ZnInGaO4 [R3m], Sb on Zn's site, ordered model, charge +3, no free-carrier scattering, 1e20 defects/cm³ | r²SCAN + T-matrix and Boltzmann transport (remark: this method missed its lab check on dopants that give free carriers; the defect's scattering is probably a little low; the real, disordered material conducts heat much less well) | defect contribution to the mean phonon scattering rate at 0.5 THz 0.076 ns⁻¹ | defect contribution to the mean phonon scattering rate at 1 THz 1.3 ns⁻¹ | defect contribution to the mean phonon scattering rate at 1.5 THz 9.8 ns⁻¹ | defect contribution to the mean phonon scattering rate at 2 THz 71 ns⁻¹ | defect contribution to the mean phonon scattering rate at 3 THz 87 ns⁻¹ | defect contribution to the mean phonon scattering rate at 4 THz 110 ns⁻¹
3C-SiC [F-43m], Al on C's site, charge +3, 2 unpaired electrons, Al relaxed off the site, like an interstitial beside a vacancy, no free-carrier scattering, 1e20 defects/cm³ | r²SCAN + T-matrix and Boltzmann transport (remark: this method missed its lab check on dopants that give free carriers; the defect's scattering is probably a little low; leaves out scattering by the defect's spin or reorientation) | defect contribution to the mean phonon scattering rate at 2 THz 1.0 ns⁻¹ | defect contribution to the mean phonon scattering rate at 3 THz 7.6 ns⁻¹ | defect contribution to the mean phonon scattering rate at 4 THz 54 ns⁻¹ | defect contribution to the mean phonon scattering rate at 6 THz 300 ns⁻¹ | defect contribution to the mean phonon scattering rate at 8 THz 210 ns⁻¹ | defect contribution to the mean phonon scattering rate at 12 THz 180 ns⁻¹
germanium, point defect H_{i}, 1×10²⁰ cm⁻³ of defects in the -1 charge state, neglecting phonon-carrier scattering | PBEsol (partly with r²SCAN force constants) + T-matrix and Boltzmann transport (remark: the same calculation in r2SCAN missed its lab check on dopants that give free carriers; from a small supercell, whose images affect the defect strongly; the host's gap nearly or wholly closes in this functional; sensitive to a small gap between the defect's levels) | defect contribution to the mean phonon scattering rate at 0.5 THz 0.025 ns⁻¹ | defect contribution to the mean phonon scattering rate at 1 THz 0.56 ns⁻¹ | defect contribution to the mean phonon scattering rate at 1.5 THz 15 ns⁻¹ | defect contribution to the mean phonon scattering rate at 2 THz 50 ns⁻¹ | defect contribution to the mean phonon scattering rate at 3 THz 30 ns⁻¹ | defect contribution to the mean phonon scattering rate at 4 THz 36 ns⁻¹
indium phosphide, point defect Mg_{In}, 1×10²⁰ cm⁻³ of defects in the -1 charge state, neglecting phonon-carrier scattering | r²SCAN + T-matrix and Boltzmann transport (remark: this method missed its lab check on dopants that give free carriers; the defect's scattering is probably a little low; the change in the bonds probably reaches beyond the atoms calculated) | defect contribution to the mean phonon scattering rate at 0.5 THz 0.042 ns⁻¹ | defect contribution to the mean phonon scattering rate at 1 THz 0.74 ns⁻¹ | defect contribution to the mean phonon scattering rate at 1.5 THz 5.5 ns⁻¹ | defect contribution to the mean phonon scattering rate at 2 THz 25 ns⁻¹ | defect contribution to the mean phonon scattering rate at 3 THz 100 ns⁻¹
zinc-blende GeSi [F-43m], interstitial Fe, ordered model, neutral, 2 unpaired electrons, 1e20 defects/cm³ | HSE06 (partly with r²SCAN force constants) + T-matrix and Boltzmann transport (remark: the same calculation in r2SCAN missed its lab check; leaves out scattering by the defect's spin or reorientation; from a small supercell, whose images affect the defect strongly; the real, disordered material conducts heat much less well) | defect contribution to the mean phonon scattering rate at 0.5 THz 0.0071 ns⁻¹ | defect contribution to the mean phonon scattering rate at 1 THz 0.13 ns⁻¹ | defect contribution to the mean phonon scattering rate at 1.5 THz 0.88 ns⁻¹ | defect contribution to the mean phonon scattering rate at 2 THz 4.2 ns⁻¹ | defect contribution to the mean phonon scattering rate at 3 THz 34 ns⁻¹ | defect contribution to the mean phonon scattering rate at 4 THz 36 ns⁻¹
aluminum arsenide, point defect Sb_{Al}, 1×10²⁰ cm⁻³ of defects in the +2 charge state, neglecting phonon-carrier scattering | HSE06 (partly with r²SCAN force constants) + T-matrix and Boltzmann transport (remark: the same calculation in r2SCAN missed its lab check on dopants that give free carriers; the defect's scattering is probably a little low; from a small supercell, whose images affect the defect strongly) | defect contribution to the mean phonon scattering rate at 0.5 THz 0.030 ns⁻¹ | defect contribution to the mean phonon scattering rate at 1 THz 0.68 ns⁻¹ | defect contribution to the mean phonon scattering rate at 1.5 THz 6.0 ns⁻¹ | defect contribution to the mean phonon scattering rate at 2 THz 47 ns⁻¹ | defect contribution to the mean phonon scattering rate at 3 THz 75 ns⁻¹ | defect contribution to the mean phonon scattering rate at 4 THz 43 ns⁻¹
zinc-blende aluminum phosphide, point defect Y_{Al}, with 1 × 10²⁰ cm⁻³ of charge-neutral defects | PBEsol (partly with r²SCAN force constants) + T-matrix and Boltzmann transport (remark: the same calculation in r2SCAN missed its lab check; from a small supercell, whose images affect the defect strongly) | defect contribution to the mean phonon scattering rate at 1 THz 1.3 ns⁻¹ | defect contribution to the mean phonon scattering rate at 1.5 THz 39 ns⁻¹ | defect contribution to the mean phonon scattering rate at 2 THz 300 ns⁻¹ | defect contribution to the mean phonon scattering rate at 3 THz 97 ns⁻¹ | defect contribution to the mean phonon scattering rate at 4 THz 77 ns⁻¹ | defect contribution to the mean phonon scattering rate at 6 THz 53 ns⁻¹
c-indium(III) oxide, point defect Pd_{In}, indium site of S6 point symmetry, charge q = +1, scattering from mobile carriers omitted, [defect] = 1 × 10²⁶ m⁻³ | r²SCAN + T-matrix and Boltzmann transport (remark: this method missed its lab check on dopants that give free carriers; the defect's scattering is probably a little low) | defect contribution to the mean phonon scattering rate at 0.5 THz 0.018 ns⁻¹ | defect contribution to the mean phonon scattering rate at 1 THz 0.24 ns⁻¹ | defect contribution to the mean phonon scattering rate at 1.5 THz 1.0 ns⁻¹ | defect contribution to the mean phonon scattering rate at 2 THz 3.1 ns⁻¹ | defect contribution to the mean phonon scattering rate at 3 THz 21 ns⁻¹ | defect contribution to the mean phonon scattering rate at 4 THz 34 ns⁻¹
sapphire (aluminum oxide), point defect Sc_{Al}, with 1 × 10²⁰ cm⁻³ of charge-neutral defects | HSE06 (partly with r²SCAN force constants) + T-matrix and Boltzmann transport (remark: the same calculation in r2SCAN missed its lab check) | defect contribution to the mean phonon scattering rate at 2 THz 0.19 ns⁻¹ | defect contribution to the mean phonon scattering rate at 3 THz 1.1 ns⁻¹ | defect contribution to the mean phonon scattering rate at 4 THz 4.8 ns⁻¹ | defect contribution to the mean phonon scattering rate at 6 THz 97 ns⁻¹ | defect contribution to the mean phonon scattering rate at 8 THz 98 ns⁻¹ | defect contribution to the mean phonon scattering rate at 12 THz 84 ns⁻¹
indium arsenide, point defect Si_{In}, 1×10²⁰ cm⁻³ of defects in the +1 charge state, neglecting phonon-carrier scattering | r²SCAN + T-matrix and Boltzmann transport (remark: this method missed its lab check on dopants that give free carriers; the defect's scattering is probably a little low; the host's gap nearly or wholly closes in this functional) | defect contribution to the mean phonon scattering rate at 0.5 THz 0.065 ns⁻¹ | defect contribution to the mean phonon scattering rate at 1 THz 1.9 ns⁻¹ | defect contribution to the mean phonon scattering rate at 1.5 THz 21 ns⁻¹ | defect contribution to the mean phonon scattering rate at 2 THz 64 ns⁻¹
cubic BAs [F-43m], interstitial Cu, charge +1, no free-carrier scattering, 1e20 defects/cm³ | PBEsol (partly with r²SCAN force constants) + T-matrix and Boltzmann transport (remark: the same calculation in r2SCAN missed its lab check on dopants that give free carriers) | defect contribution to the mean phonon scattering rate at 1.5 THz 0.45 ns⁻¹ | defect contribution to the mean phonon scattering rate at 2 THz 2.4 ns⁻¹ | defect contribution to the mean phonon scattering rate at 3 THz 140 ns⁻¹ | defect contribution to the mean phonon scattering rate at 4 THz 63 ns⁻¹ | defect contribution to the mean phonon scattering rate at 6 THz 53 ns⁻¹ | defect contribution to the mean phonon scattering rate at 8 THz 37 ns⁻¹
magnesium oxide, point defect H_{i}, 1×10²⁰ cm⁻³ of defects in the -1 charge state, neglecting phonon-carrier scattering | r²SCAN + T-matrix and Boltzmann transport (remark: this method missed its lab check on dopants that give free carriers; the defect's scattering is probably a little low) | defect contribution to the mean phonon scattering rate at 2 THz 8.4 ns⁻¹ | defect contribution to the mean phonon scattering rate at 3 THz 51 ns⁻¹ | defect contribution to the mean phonon scattering rate at 4 THz 150 ns⁻¹ | defect contribution to the mean phonon scattering rate at 6 THz 300 ns⁻¹ | defect contribution to the mean phonon scattering rate at 8 THz 150 ns⁻¹ | defect contribution to the mean phonon scattering rate at 12 THz 150 ns⁻¹
zinc oxide, oxygen monovacancy (V_O), 1×10²⁰ cm⁻³ of defects in the +2 charge state, neglecting phonon-carrier scattering | HSE06 (partly with r²SCAN force constants) + T-matrix and Boltzmann transport (remark: the same calculation in r2SCAN missed its lab check on dopants that give free carriers; the defect's scattering is probably a little low; the longest shear waves are probably too slow; a lower structure may have been missed; this charge state may not be the stable one) | defect contribution to the mean phonon scattering rate at 0.5 THz 0.10 ns⁻¹ | defect contribution to the mean phonon scattering rate at 1 THz 1.4 ns⁻¹
silicon, point defect In_{Si}, 1×10²⁰ cm⁻³ of defects in the -1 charge state, neglecting phonon-carrier scattering | PBEsol (partly with r²SCAN force constants) + T-matrix and Boltzmann transport (remark: the same calculation in r2SCAN missed its lab check on dopants that give free carriers) | defect contribution to the mean phonon scattering rate at 1 THz 0.52 ns⁻¹ | defect contribution to the mean phonon scattering rate at 1.5 THz 6.0 ns⁻¹ | defect contribution to the mean phonon scattering rate at 2 THz 220 ns⁻¹ | defect contribution to the mean phonon scattering rate at 3 THz 61 ns⁻¹ | defect contribution to the mean phonon scattering rate at 4 THz 86 ns⁻¹ | defect contribution to the mean phonon scattering rate at 6 THz 80 ns⁻¹
cubic boron nitride, point defect In_{B}, with 1 × 10²⁰ cm⁻³ of charge-neutral defects | PBEsol (partly with r²SCAN force constants) + T-matrix and Boltzmann transport (remark: the same calculation in r2SCAN missed its lab check; from a small supercell, whose images affect the defect strongly) | defect contribution to the mean phonon scattering rate at 3 THz 4.1 ns⁻¹ | defect contribution to the mean phonon scattering rate at 4 THz 37 ns⁻¹ | defect contribution to the mean phonon scattering rate at 6 THz 380 ns⁻¹ | defect contribution to the mean phonon scattering rate at 8 THz 75 ns⁻¹ | defect contribution to the mean phonon scattering rate at 12 THz 72 ns⁻¹ | defect contribution to the mean phonon scattering rate at 16 THz 110 ns⁻¹
zinc-blende boron phosphide, point defect Ge_{B}, 1×10²⁰ cm⁻³ of defects in the +1 charge state, neglecting phonon-carrier scattering | HSE06 (partly with r²SCAN force constants) + T-matrix and Boltzmann transport (remark: the same calculation in r2SCAN missed its lab check on dopants that give free carriers; from a small supercell, whose images affect the defect strongly) | defect contribution to the mean phonon scattering rate at 1.5 THz 0.16 ns⁻¹ | defect contribution to the mean phonon scattering rate at 2 THz 0.59 ns⁻¹ | defect contribution to the mean phonon scattering rate at 3 THz 4.9 ns⁻¹ | defect contribution to the mean phonon scattering rate at 4 THz 44 ns⁻¹ | defect contribution to the mean phonon scattering rate at 6 THz 140 ns⁻¹ | defect contribution to the mean phonon scattering rate at 8 THz 99 ns⁻¹
gallium phosphide, point defect Ti_{Ga}, 1×10²⁰ cm⁻³ of defects in the +1 charge state, neglecting phonon-carrier scattering | HSE06 (partly with r²SCAN force constants) + T-matrix and Boltzmann transport (remark: the same calculation in r2SCAN missed its lab check on dopants that give free carriers; the defect's scattering is probably a little low; from a small supercell, whose images affect the defect strongly) | defect contribution to the mean phonon scattering rate at 0.5 THz 0.021 ns⁻¹ | defect contribution to the mean phonon scattering rate at 1 THz 0.38 ns⁻¹ | defect contribution to the mean phonon scattering rate at 1.5 THz 2.4 ns⁻¹ | defect contribution to the mean phonon scattering rate at 2 THz 9.9 ns⁻¹ | defect contribution to the mean phonon scattering rate at 3 THz 42 ns⁻¹
cassiterite (tin dioxide), point defect Ca_{Sn}, 1×10²⁰ cm⁻³ of defects in the -2 charge state, neglecting phonon-carrier scattering | HSE06 (partly with r²SCAN force constants) + T-matrix and Boltzmann transport (remark: the same calculation in r2SCAN missed its lab check on dopants that give free carriers; the defect's scattering is probably a little low) | defect contribution to the mean phonon scattering rate at 1.5 THz 0.80 ns⁻¹ | defect contribution to the mean phonon scattering rate at 2 THz 2.3 ns⁻¹ | defect contribution to the mean phonon scattering rate at 3 THz 16 ns⁻¹ | defect contribution to the mean phonon scattering rate at 4 THz 49 ns⁻¹ | defect contribution to the mean phonon scattering rate at 6 THz 110 ns⁻¹ | defect contribution to the mean phonon scattering rate at 8 THz 96 ns⁻¹
monoclinic ZrO2 [P21/c], B on Zr's site, charge -1, B relaxed off the site, like an interstitial beside a vacancy, no free-carrier scattering, 1e20 defects/cm³ | r²SCAN + T-matrix and Boltzmann transport (remark: this method missed its lab check on dopants that give free carriers; the defect's scattering is probably a little low; the host's anharmonic force constants fit less well than usual) | defect contribution to the mean phonon scattering rate at 1.5 THz 7.9 ns⁻¹ | defect contribution to the mean phonon scattering rate at 2 THz 26 ns⁻¹ | defect contribution to the mean phonon scattering rate at 3 THz 110 ns⁻¹ | defect contribution to the mean phonon scattering rate at 4 THz 140 ns⁻¹ | defect contribution to the mean phonon scattering rate at 6 THz 180 ns⁻¹ | defect contribution to the mean phonon scattering rate at 8 THz 190 ns⁻¹
rutile germania, oxygen monovacancy (V_O), 1×10²⁰ cm⁻³ of defects in the +2 charge state, neglecting phonon-carrier scattering | r²SCAN + T-matrix and Boltzmann transport (remark: this method missed its lab check on dopants that give free carriers; the defect's scattering is probably a little low; a lower structure may have been missed; this charge state may not be the stable one) | defect contribution to the mean phonon scattering rate at 1.5 THz 0.54 ns⁻¹ | defect contribution to the mean phonon scattering rate at 2 THz 1.9 ns⁻¹ | defect contribution to the mean phonon scattering rate at 3 THz 12 ns⁻¹ | defect contribution to the mean phonon scattering rate at 4 THz 55 ns⁻¹ | defect contribution to the mean phonon scattering rate at 6 THz 51 ns⁻¹ | defect contribution to the mean phonon scattering rate at 8 THz 93 ns⁻¹
diamond (carbon), point defect Mo_{C}, net charge -1, 1 unpaired e⁻, 1E20 defects/cc, free-carrier scattering omitted | r²SCAN + T-matrix and Boltzmann transport (remark: this method missed its lab check on dopants that give free carriers; leaves out scattering by the defect's spin or reorientation; rough, as its electronic state depends on the k-points; the force constants are rough) | defect contribution to the mean phonon scattering rate at 4 THz 11 ns⁻¹ | defect contribution to the mean phonon scattering rate at 6 THz 560 ns⁻¹ | defect contribution to the mean phonon scattering rate at 8 THz 68 ns⁻¹ | defect contribution to the mean phonon scattering rate at 12 THz 71 ns⁻¹ | defect contribution to the mean phonon scattering rate at 16 THz 170 ns⁻¹ | defect contribution to the mean phonon scattering rate at 24 THz 120 ns⁻¹
gallium nitride, point defect Ta_{Ga}, 1×10²⁰ cm⁻³ of defects in the +2 charge state, neglecting phonon-carrier scattering | r²SCAN + T-matrix and Boltzmann transport (remark: this method missed its lab check on dopants that give free carriers; the defect's scattering is probably a little low) | defect contribution to the mean phonon scattering rate at 1 THz 0.17 ns⁻¹ | defect contribution to the mean phonon scattering rate at 1.5 THz 0.99 ns⁻¹ | defect contribution to the mean phonon scattering rate at 2 THz 3.9 ns⁻¹ | defect contribution to the mean phonon scattering rate at 3 THz 50 ns⁻¹ | defect contribution to the mean phonon scattering rate at 4 THz 87 ns⁻¹ | defect contribution to the mean phonon scattering rate at 6 THz 47 ns⁻¹
β-gallium(III) oxide, point defect Be_{Ga}, 1 × 10²⁰ defects per cm³ on tetrahedral gallium sites, each of charge -1, excluding scattering by free electrons and holes | PBEsol (partly with r²SCAN force constants) + T-matrix and Boltzmann transport (remark: the same calculation in r2SCAN missed its lab check on dopants that give free carriers; the defect's scattering is probably a little low; the change in the bonds probably reaches beyond the atoms calculated) | defect contribution to the mean phonon scattering rate at 1.5 THz 0.58 ns⁻¹ | defect contribution to the mean phonon scattering rate at 2 THz 2.7 ns⁻¹ | defect contribution to the mean phonon scattering rate at 3 THz 11 ns⁻¹ | defect contribution to the mean phonon scattering rate at 4 THz 43 ns⁻¹ | defect contribution to the mean phonon scattering rate at 6 THz 83 ns⁻¹
β-Si3N4 [P63/m], C on Si's site, neutral, 1e20 defects/cm³ | PBEsol (partly with r²SCAN force constants) + T-matrix and Boltzmann transport (remark: the same calculation in r2SCAN missed its lab check; this method makes the pure crystal's conductivity far too high) | defect contribution to the mean phonon scattering rate at 2 THz 0.21 ns⁻¹ | defect contribution to the mean phonon scattering rate at 3 THz 1.6 ns⁻¹ | defect contribution to the mean phonon scattering rate at 4 THz 2.9 ns⁻¹ | defect contribution to the mean phonon scattering rate at 6 THz 16 ns⁻¹ | defect contribution to the mean phonon scattering rate at 8 THz 54 ns⁻¹ | defect contribution to the mean phonon scattering rate at 12 THz 85 ns⁻¹
gallium arsenide, point defect C_{Ga}, 1×10²⁰ cm⁻³ of defects in the +1 charge state, neglecting phonon-carrier scattering | r²SCAN + T-matrix and Boltzmann transport (remark: this method missed its lab check on dopants that give free carriers; the defect's scattering is probably a little low) | defect contribution to the mean phonon scattering rate at 0.5 THz 0.012 ns⁻¹ | defect contribution to the mean phonon scattering rate at 1 THz 0.25 ns⁻¹ | defect contribution to the mean phonon scattering rate at 1.5 THz 2.4 ns⁻¹ | defect contribution to the mean phonon scattering rate at 2 THz 21 ns⁻¹ | defect contribution to the mean phonon scattering rate at 3 THz 74 ns⁻¹ | defect contribution to the mean phonon scattering rate at 4 THz 40 ns⁻¹
indium nitride, point defect Zn_{In}, 1×10²⁰ cm⁻³ of defects in the -1 charge state, neglecting phonon-carrier scattering | PBEsol (partly with r²SCAN force constants) + T-matrix and Boltzmann transport (remark: the same calculation in r2SCAN missed its lab check on dopants that give free carriers; the defect's scattering is probably a little low; the host's gap nearly or wholly closes in this functional) | defect contribution to the mean phonon scattering rate at 0.5 THz 0.0061 ns⁻¹ | defect contribution to the mean phonon scattering rate at 1 THz 0.11 ns⁻¹ | defect contribution to the mean phonon scattering rate at 1.5 THz 0.60 ns⁻¹ | defect contribution to the mean phonon scattering rate at 2 THz 2.2 ns⁻¹ | defect contribution to the mean phonon scattering rate at 3 THz 24 ns⁻¹ | defect contribution to the mean phonon scattering rate at 4 THz 20 ns⁻¹